DFT results

1. Pd6InSb (P-6m2), Ga incorporated on the In sublattice, site fraction 1/6: r²SCAN a-axis length 5.666 Å, length of lattice vector c 4.589 Å, ⟨dNN⟩ (dopant site, 12-fold coordination) 2.784 Å, atomic volume change ΔΩ/Ω0 -0.636 %
2. CrRu2 (C2/m), (001) surface, 6.0 Å film: LDA near-Fermi-level density of states (DOS, window half-width ≈ 0.2 eV) 1.428 states/eV per atom, spin polarization near EF -0.83 %, maximum local spin moment 1.432 μB
3. Sc4Ga3Si (Pmm2), neutral Si vacancy, 32-atom cell: GGA-PBEsol near-Fermi-level density of states (DOS, window half-width ≈ 0.4 eV) 0.824 states/eV per atom
4. TiHf2TaSe8 (P2/m), vanadium incorporated on the Hf sublattice (site 1 of 2), site fraction 1/4: r²SCAN+D3(BJ)-ATM (remark: doubtful: it includes the strain energy of another functional's geometry) substitution energy 2.17 eV
5. MgAl2O4 (magnesium aluminate) (Cmcm), Re incorporated on the Mg sublattice, site fraction 1/6: r²SCAN+D3(BJ) (remark: doubtful: it includes the strain energy of another functional's geometry) substitution energy 9.39 eV
6. Rb2KTeH (P4/mmm), As incorporated on the Te sublattice, site fraction 1/8: HSE06 (remark: doubtful) maximum local spin moment 0.793 μB
7. ZnTe (zinc telluride) (P42/mnm), (1 0 0)-oriented surface, slab thickness = 18.5 Å: GGA-PBEsol E_vac − E_CBM 3.69 eV; vs expt.: ZnTe (F-43m): electron affinity 3.5 eV (approximate value)
8. TiNbCN (I41md), Mo incorporated on the Nb sublattice, site fraction 1/8: HSE06 substitution energy 1.83 eV
9. Ru7Ir3 (P-6m2): HSE06 near-Fermi-level density of states (DOS, window half-width ≈ 0.4 eV) 0.683 states/eV per atom
10. Ti15FeIn8N8 (P3m1): HSE06 near-Fermi-level density of states (DOS, window half-width ≈ 0.4 eV) 0.342 states/eV per atom, spin polarization near EF -1.34 %, maximum local spin moment 3.129 μB
11. Sc2SeS (R3m), neutral C in an interstitial position, simulation box of 52 atoms: GGA-PBEsol (remark: doubtful: the average over energy may be far from the value at the Fermi level itself, and can even change the other way) near-Fermi-level density of states (DOS, window half-width ≈ 0.4 eV) 0.319 states/eV per atom
12. Mg5In2Sn2, slab model of the (001) surface, thickness t ≈ 12 Å (ordered-cell indices), Al substitution at the outermost In sites: HISS calculated energy gap 0.00 eV
13. Bi4Si3O12 (bismuth orthosilicate) (I-43d), Rh incorporated on the Si sublattice, site fraction 1/6: r²SCAN net spin magnetization integrated over the cell 1 μB, maximum local spin moment 0.579 μB
14. ZnSnAsSb (Cc): AM05 ΔEf -0.01 eV atom⁻¹
15. Hf2Ti3Ge4 (P21/c), (010) surface, 13.7 Å film: HISS near-Fermi-level density of states (DOS, window half-width ≈ 0.2 eV) 0.471 states/eV per atom
16. BaPtAuBi2 (P21/m): HSE06 (remark: doubtful: it includes the strain energy of another functional's geometry) ΔEf -0.69 eV atom⁻¹
17. HfSnS4 (Pmc21), ultrathin sheet, number of layers: 1: rVV10 calculated energy gap 0.28 eV
18. Sb8Se3 (C2/m), neutral Sb vacancy (site 3 of 4), 44-atom cell: r²SCAN+D3(BJ) near-Fermi-level density of states (DOS, window half-width ≈ 0.4 eV) 0.219 states/eV per atom
19. Rb4K8SbAsBi2 (Imm2): vdW-DF2 (remark: doubtful: it includes the strain energy of another functional's geometry) ΔEf -0.52 eV atom⁻¹
20. GaSb (gallium antimonide), slab model of the (100) surface, ~14 Å thick: vdW-DF3-opt1 calculated energy gap 0.00 eV
21. CdSnPSb (P1): LDA calculated energy gap between occupied and unoccupied states 0.037 eV
22. hexagonal tungsten trioxide (P63/mcm), P incorporated on the O sublattice (next to 1 W), site fraction 1/18: r²SCAN net spin magnetization integrated over the cell 1 μB, maximum local spin moment 0.487 μB
23. Rh3Pd (P4/mmm), (110) surface, 3.8 Å film: r²SCAN E_surf 2.40 J m⁻²
24. HgZn2S2Te (P3m1): HSE06 calculated energy gap between occupied and unoccupied states 0.176 eV